DFT results

Crystal  Space group  Functional  Result
tetragonal Al3Sc2La  P4/mmm  DFT (r2SCAN)  width of the energy range where the principal components of Re ε differ in sign 0.08 eV; avg. Im ε_inter for λ from 800 to 2500 nm 36
monoclinic W2SnO8  P2/c  DFT (r2SCAN)  EFG tensor eigenvalue V_zz for Sn -6.96 ×10²¹ V/m²; Sn quadrupolar asymmetry parameter η_Q 0.25; EFG tensor eigenvalue V_zz for W 18.1 ×10²¹ V/m²; W quadrupolar asymmetry parameter η_Q 0.63
tetragonal In8Cu4Ca  I4/mmm  DFT (r2SCAN)  formation energy -0.09 eV atom⁻¹
cubic RuCoNbSc  F-43m  DFT (r2SCAN)  site-projected magnetic moment of Sc -0.10 Bohr magnetons; site-projected magnetic moment of Nb -0.09 Bohr magnetons; site-projected magnetic moment of Co 1.47 Bohr magnetons; site-projected magnetic moment of Ru 0.13 Bohr magnetons
monoclinic AuCsI2  C2/m  r2SCAN+rVV10  energy above hull (E_hull) 97 meV per atom; cohesive energy E_c 2.74 eV atom⁻¹; theoretical density 5.80 g/cm3; E_form (SOC) -0.836 eV atom⁻¹
rhombohedral SnIn4AgS8  R3m  DFT (r2SCAN)  volume-normalised absorption cross-section of a small spherical particle in water over 400–700 nm 2.9 μm²/μm³; volume-normalised absorption cross-section of a small spherical particle in water over 700–1350 nm 2.0 μm²/μm³
orthorhombic Fe2Sc6Ge  Immm  DFT (r2SCAN)  orbital-resolved DOS at E_F for Sc 3d (eV⁻¹ per Sc atom) 0.69; orbital-resolved DOS at E_F for Fe 3d (eV⁻¹ per Fe atom) 0.59; orbital-resolved DOS at E_F for Ge 4s (eV⁻¹ per Ge atom) 0.014; orbital-resolved DOS at E_F for Ge 4p (eV⁻¹ per Ge atom) 0.087
orthorhombic AlMgSr  Imma  DFT (r2SCAN)  unscreened Drude plasma frequency ħω_p 4.66 eV; unscreened plasma energy (minimum over polarisation directions) 3.99 eV; lowest plasmon frequency 10.94 eV; LSPR quality factor −ε′/ε″ (λ = 633 nm) 0.59; solar-weighted absorptance of an optically thick sample 33 %; visible light transmission (VLT) through a 10 nm film 34 %